DFT results

TiZnAl (P63/mmc); r2SCAN (remark: doubtful); N(E) within ~0.2 eV of EF 0.479 states/eV per atom
W2N3 (P63/mmc); vdW-DF3-opt1; N(E) within ~0.2 eV of EF 0.402 states/eV per atom
WY2 (I4/mmm, tetragonal); LDA; N(E) within ~0.2 eV of EF 1.489 states/eV per atom; Fermi-surface average of vF 3.312 10⁵ m/s
InSb2Sn (P4/mmm, tetragonal), (001) biaxial strain, ε = -1%; PBEsol (remark: doubtful: the k-mesh, or the interpolation on it, may be too coarse); N(E) within ~0.2 eV of EF 0.507 states/eV per atom; Fermi-surface average of vF 8.674 10⁵ m/s
MgLa2 (I4/mmm), at 1.5 GPa; r2SCAN; N(E) within ~0.2 eV of EF 1.073 states/eV per atom; Fermi-surface average of vF 3.730 10⁵ m/s
Ag (R-3m); WC; N(E) within ~0.2 eV of EF 0.277 states/eV per atom; Fermi-surface average of vF 13.33 10⁵ m/s
Cu4In3 (I4/mmm); PBEsol (remark: doubtful); N(E) within ~0.2 eV of EF 0.335 states/eV per atom
IrRu (P-3m1, trigonal); PBEsol (remark: doubtful: the average over energy may be far from the value at the Fermi level itself, and can even change the other way); N(E) within ~0.2 eV of EF 0.867 states/eV per atom
CFeY2 (Immm, orthorhombic), (001) biaxial strain, ε = +0.5%; SOGGA; N(E) within ~0.2 eV of EF 0.808 states/eV per atom; Fermi-surface average of vF 2.869 10⁵ m/s; near-EF spin polarization 5.45 %; highest spin magnetic moment among all atomic sites 0.923 Bohr magnetons; E_strain 0.673 meV/atom; average in-plane stress (tensile positive) 1.075 GPa
CoCu (P3m1, trigonal), 2 GPa; LAK; N(E) within ~0.2 eV of EF 0.423 states/eV per atom; Fermi-surface average of vF 6.075 10⁵ m/s; near-EF spin polarization -38.84 %; highest spin magnetic moment among all atomic sites 1.866 Bohr magnetons
Li2PtY3 (P-3m1, trigonal); vdW-DF; N(E) within ~0.2 eV of EF 0.648 states/eV per atom
GeNi7 (P-6m2, hexagonal), (0001) biaxial strain, ε = +3.6%; r2SCAN; N(E) within ~0.2 eV of EF 1.303 states/eV per atom; near-EF spin polarization -69.08 %; highest spin magnetic moment among all atomic sites 0.819 Bohr magnetons
D022 Pt3V (I4/mmm, tetragonal); WC; N(E) within ~0.2 eV of EF 0.929 states/eV per atom; Fermi-surface average of vF 3.102 10⁵ m/s; near-EF spin polarization 27.07 %; highest spin magnetic moment among all atomic sites 0.504 Bohr magnetons; vs experimental value: Pt3V (phase not stated): ordered moment = 1 μB (for V, 1.7 K, atomically ordered)
AsP3Pd2Sr (Imm2, orthorhombic), +1.6% biaxial strain in (010), no Poisson relaxation; LDA; N(E) within ~0.2 eV of EF 0.218 states/eV per atom; E_strain 7.056 meV/atom; average in-plane stress (tensile positive) 3.419 GPa
Ga2PbPt2 (P63/mmc, hexagonal), lattice fixed to that of Pt2PbSi2; r2SCAN; N(E) within ~0.2 eV of EF 0.320 states/eV per atom
AgBaGaMg (R3m, rhombohedral); LAK; N(E) within ~0.2 eV of EF 0.591 states/eV per atom; Fermi-surface average of vF 3.720 10⁵ m/s
As3GaIn3P (P4/mmm, tetragonal), (001) biaxial strain, ε = -1.2%; PBEsol+D3(BJ); N(E) within ~0.2 eV of EF 0.539 states/eV per atom
Co2GaIr2Mn2Si (P-4m2, tetragonal); PBEsol; N(E) within ~0.2 eV of EF 0.365 states/eV per atom; near-EF spin polarization 94.97 %; highest spin magnetic moment among all atomic sites 3.243 Bohr magnetons; volumetric magnetocrystalline anisotropy Kmc (positive for easy axis, negative for easy plane) -0.722 MJ/m³; orbital magnetic moment of the most magnetic element 0.064 Bohr magnetons
CrB-type BW, uniaxial [010] strain of -0.8%; r2SCAN; N(E) within ~0.2 eV of EF 0.367 states/eV per atom; Fermi-surface average of vF 6.933 10⁵ m/s; E_strain 0.764 meV/atom; stress along the uniaxial loading direction (positive for tension) -3.348 GPa
ordered Sr0.25Ca0.75Cu (P3m1, trigonal); HSEsol; N(E) within ~0.2 eV of EF 0.435 states/eV per atom
CuNpOP (P4/nmm, tetragonal), uniaxial [001] strain of +2.4%; PBEsol+SOC; N(E) within ~0.2 eV of EF 1.262 states/eV per atom; highest spin magnetic moment among all atomic sites 2.796 Bohr magnetons; maximum on-site orbital magnetic moment (absolute value) 2.344 Bohr magnetons
Au5In2Sn2 (P-3m1, trigonal), 2 GPa; optPBE-vdW (remark: doubtful); N(E) within ~0.2 eV of EF 0.352 states/eV per atom
Al2NiPt2Ru3 (P4/mmm, tetragonal); HSE06; N(E) within ~0.2 eV of EF 0.588 states/eV per atom
Ba2AgPd3Al4 (P-4m2); r2SCAN; N(E) within ~0.2 eV of EF 0.585 states/eV per atom